Simulation summary

| Crystal | System | Functional | Remark | Result |
|---|---|---|---|---|
| methylated amorphous SiO2 (a model of SiOCH), with 2.8 Si-CH3 and 1.4 OH per nm² | reaction [C7H5O2]* + Ru(tmm)(CO)3 → [C7H5O2]Ru(tmm)(CO)2* + CO (Ru(tmm)(CO)3 = tricarbonyl(trimethylenemethane)ruthenium) at a full inhibitor layer of benzoic acid (bound by PhCOOH + OH* → C7H5O2* + H2O; 0.7 per nm²), 1.45 nm² cell, gas at 10 Pa | transition-state theory on rev-vdW-DF2//r2SCAN+rVV10 | not checked against measurements; an unconfirmed saddle; one patch of a glass that a learned potential made; the slab may have a lower form; with estimated vibrations | log k (base 10, k in s⁻¹) for the surface reaction from the adsorbed state at 250 °C -5.1 |
| H-terminated Si(111) (one H per surface Si atom) | reaction Si-H* + InMe3 → Si-InMe2* + CH4 (ligand exchange on a hydrogen-ended surface), 1.15 nm² cell | transition-state theory on r2SCAN+rVV10 | not checked against measurements | log10 of the barrier-crossing rate in s⁻¹ per vacant site from the gas phase at 100 °C and 1 Torr -9.2; log10 of the barrier-crossing rate in s⁻¹ per vacant site from the gas phase at 200 °C and 1 Torr -7.2; log10 of the barrier-crossing rate in s⁻¹ per vacant site from the gas phase at 300 °C and 1 Torr -5.8; log10 of the barrier-crossing rate in s⁻¹ per vacant site from the gas phase at 400 °C and 1 Torr -4.8; lg(k/s⁻¹) for passage over the barrier from the adsorbed state at 100 °C -2.8; lg(k/s⁻¹) for passage over the barrier from the adsorbed state at 200 °C 0.2 |
| low-density amorphous structure of InGaZnO4 at 5.24 grams per cubic centimetre | Ga atom (bonded to 4 O; 2.60 Å from the defect) at interstitial H (charge -1; as a hydroxyl; nearest metals Zn at 2.4 Å, Ga at 2.6 Å, In at 2.6 Å, In at 2.7 Å and Ga at 2.9 Å) | r2SCAN meta-GGA | not checked against measurements; a learned potential made the glass; metals trap two of the electrons, and in HSE06 such forms are almost never as stable as charge +1; without the cell's charged background, about 0.2 eV higher per unit of positive charge; with the core hole its sign may differ | initial-state Ga 1s core-level shift (CLS) from the mean Ga binding energy in the defect-free film 0.12 eV; initial-state Ga 1s core-level binding energy shift relative to the same atom in the defect-free structure 0.19 eV |
| bare Ru(0001) | pentakis(dimethylamido)tantalum adsorbed on a full inhibitor layer of acetic acid (bound by AcOH → C2H3O2* + ½ H2; 7.6 per nm²), 1.57 nm² cell, gas at 10 Pa | transition-state theory on optB88-vdW//r2SCAN+rVV10 | not checked against measurements; with estimated vibrations | log10(equilibrium coverage) of the molecularly adsorbed species at 250 °C, as a fraction of sites and with reactions neglected -8.6 |